{"compound": "WO3 (amorphous)", "system": "reaction W-O + HF → W-F + H-O of one molecule with one W-O bond, lowest found in a search over such bonds", "method": "rev-vdW-DF2 on r2SCAN+rVV10 geometries", "remark": "the same calculation in r2SCAN+rVV10 missed its lab check on reaction energies; a learned potential made the glass; its cells are open ones, with large voids; the search is unsure in glasses with a metal; the attacked bond doesn't fully break", "overall reaction energy from the free gas molecule and guest-free glass to the product (negative if downhill) [eV]": -1.23}
{"compound": "Si(111), with one F on each top Si atom", "system": "etch step (*Si)2SiF2 + Br(g) → (*Si)SiBrF2 + *Si• (Br• breaking the Si-Si back bond; once the site has reacted with 1 F2), 1.15 nm² cell", "method": "RPBE//r2SCAN+rVV10", "remark": "not checked against measurements; an adsorbed atom starts beneath the surface; the path was followed in a higher electronic state; without the halogen atom's spin-orbit coupling", "reaction energy from the separated reactants to the product [eV]": -1.29}
{"compound": "(111) surface of germanium with one Br atop every top-layer Ge atom", "system": "etch step (*Ge)2GeBr2 + Cl(g) → (*Ge)GeBr2Cl + *Ge• (Cl• breaking the Ge-Ge back bond; once the site has reacted with 1 Br2), 1.25 nm² cell", "method": "rev-vdW-DF2//r2SCAN+rVV10", "remark": "not checked against measurements; an adsorbed atom starts beneath the surface; includes the strain of a crowded layer; its electronic state is in doubt; other bonds change too; without the halogen atom's spin-orbit coupling", "reaction energy from the separated reactants to the product [eV]": -4.81}
{"compound": "InGaZnO4 (amorphous)", "system": "reaction Ga-O + NH3 → Ga-NH2 + H-O of one molecule with one Ga-O bond, at one 2 Å bond picked for a low transition state, with the attacked Ga bonded to 5 O, and the leaving O to 2 Ga and 2 In at angles of 93°, 100° and 121° to the bond", "method": "rev-vdW-DF2 on r2SCAN+rVV10 geometries", "remark": "the same calculation in r2SCAN+rVV10 missed its lab check on reaction energies; a learned potential made the glass; other bonds change too; the search is unsure in glasses with a metal; the attacked bond doesn't fully break", "overall reaction energy from the free gas molecule and guest-free glass to the product (negative if downhill) [eV]": 0.39}
{"compound": "La2Si2O7 (amorphous)", "system": "reaction La-O + H2S → La-SH + H-O of one molecule with one La-O bond, mean over 2 typical bonds", "method": "rev-vdW-DF2 on r2SCAN+rVV10 geometries", "remark": "the same calculation in r2SCAN+rVV10 missed its lab check on reaction energies; a learned potential made the glass; the search is unsure in glasses with a metal; at some sites the attacked bond doesn't fully break", "overall reaction energy from the free gas molecule and guest-free glass to the product (negative if downhill) [eV]": 1.17}
{"compound": "bond scission Si3H8* → SiH3SiH2SiH2* + H* on Ru/Si-terminated CsCl-structure RuSi(110) bearing 2.1 coadsorbed trimethylenemethane per nm²", "system": "0.97 nm² cell, tmm: trimethylenemethane", "method": "r2SCAN+rVV10//rev-vdW-DF2", "remark": "not checked against measurements; an adsorbate has partly split; it may split as it lands; the surface itself rearranges", "reaction energy with each species adsorbed separately [eV]": -0.15}
{"compound": "reaction CH2CH* + O* → CH2C* + OH* on the Ir(100) surface", "method": "r2SCAN+rVV10//rev-vdW-DF2", "remark": "not checked against measurements", "reaction energy with each species adsorbed separately [eV]": -0.30}
{"compound": "the reaction Al(CH3CH(CH2)CH3)(Cp)* → Al(Cp)* + CH3CH(CH2)CH3* on Al-terminated D023-ZrAl3(110)", "method": "optB88-vdW//rev-vdW-DF2", "remark": "this method puts whole depositions too far uphill", "reaction energy with each species adsorbed separately [eV]": -0.06}
{"compound": "reaction CHCHCCH* → CHCCH* + CH* on Mo/Si-terminated tetragonal MoSi2(110)", "method": "optB88-vdW//rev-vdW-DF2", "remark": "not checked against measurements", "reaction energy with each species adsorbed separately [eV]": -0.49}
{"compound": "AlH2I* → AlHI* + H* on Al/Cu-terminated θ-CuAl2(101)", "method": "r2SCAN+rVV10//rev-vdW-DF2", "remark": "this method puts whole depositions too far uphill", "reaction energy with each species adsorbed separately [eV]": -0.29}
{"compound": "cyclo[CCHCHCHCHCH]* → cyclo[CCCHCHCHCH]* + H* on the Si/Ti-terminated C54-TiSi2(131) surface (axes a < b < c)", "method": "rev-vdW-DF2", "remark": "not checked against measurements", "reaction energy with each species adsorbed separately [eV]": 0.20}
{"compound": "hydroxylated In2O3 (bixbyite) (111), 3.4 bridging OH/nm^2", "system": "reaction OH* + AcOH → OAc* + H2O (surface group's replacement), 1.78 nm² cell", "method": "HSE06-D3(BJ)//r2SCAN+rVV10", "remark": "not checked against measurements; the product isn't quite the equation's", "net reaction energy including product desorption, from separated reactants to separated products [eV]": -0.91, "product-complex energy relative to the separated reactants (products adsorbed, not yet desorbed) [eV]": -1.60, "product desorption energy [eV]": 0.69}
{"compound": "Y2O3 (amorphous)", "system": "reaction Y-O + NH3 → Y-NH2 + H-O of one molecule with one Y-O bond, at one 2.12 Å bond picked for a low transition state, with the attacked Y bonded to 5 O, and the leaving O to 4 Y at angles of 96°, 98° and 160° to the bond", "method": "r2SCAN on r2SCAN+rVV10 geometries", "remark": "the same calculation in r2SCAN+rVV10 missed its lab check on reaction energies; a learned potential made the glass; other bonds change too; the search is unsure in glasses with a metal; the attacked bond doesn't fully break", "overall reaction energy from the free gas molecule and guest-free glass to the product (negative if downhill) [eV]": -0.19}
{"compound": "dissociation of adsorbed CH4 into CH3* and H* on the Al/Co-terminated (110) surface of CoAl at a CH3 precoverage of 7.7 nm⁻²", "system": "0.91 nm² cell", "method": "r2SCAN+rVV10//rev-vdW-DF2", "remark": "not checked against measurements; the energy of spin polarization is rev-vdW-DF2's; the program warned about an electronic state; the slab's lower magnetic state isn't used", "reaction energy with each species adsorbed separately [eV]": 0.70}
{"compound": "*CH2NH2 → *CH2NH + *H on NiAl(100) (Al-terminated)", "method": "r2SCAN+rVV10//rev-vdW-DF2", "remark": "not checked against measurements", "reaction energy with each species adsorbed separately [eV]": -0.46}
{"compound": "hydroxylated rutile SnO2(110) with 4.7 terminal and 4.7 bridging OH groups per nm²", "system": "reaction O-H* + SnCl2 → O-SnCl* + HCl (first ligand exchange), 1.29 nm² cell", "method": "rev-vdW-DF2//r2SCAN+rVV10", "remark": "not checked against measurements; sensitive to the slab's thickness", "net reaction energy including product desorption, from separated reactants to separated products [eV]": 0.05, "reaction energy at the most stable site found, from separated reactants to separated products [eV]": -0.38, "product-complex energy relative to the separated reactants (products adsorbed, not yet desorbed) [eV]": -0.44, "product desorption energy [eV]": 0.49}